Ba3Sr2Bi3 (P-4m2) by DFT-PBEsol => density of states within about 0.2 eV of the Fermi energy 0.620 states/eV per atom
ordered Ta0.25Nb0.75N (R-3m) by PW91 => density of states within about 0.2 eV of the Fermi energy 0.460 states/eV per atom
RuCoPdSi6 (Imm2) by DFT (LDA) => density of states within about 0.2 eV of the Fermi energy 0.235 states/eV per atom
MoCo2 (Fd-3m) by DFT-PBE => density of states within about 0.2 eV of the Fermi energy 1.579 states/eV per atom, spin polarisation near the Fermi level -34.30 %, maximum spin magnetic moment on a single atom 0.798 Bohr magnetons
Mg3Li2Au (P-3m1) by LAK => density of states within about 0.2 eV of the Fermi energy 0.310 states/eV per atom
Sb2GaAs3 (P3m1), on the lattice of In2GaAs3 by PW91 => density of states within about 0.2 eV of the Fermi energy 0.405 states/eV per atom
BiAlPAs (Pmm2), at 0.5 GPa by DFT-PBEsol (remark: doubtful) => density of states within about 0.2 eV of the Fermi energy 0.188 states/eV per atom
Cu6Zn (R-3m), -1.5% biaxial strain in the (0001) plane by DFT-PBEsol => density of states within about 0.2 eV of the Fermi energy 0.280 states/eV per atom, E_strain 5.410 meV atom⁻¹, half-trace of the in-plane stress tensor (compression negative) -4.721 GPa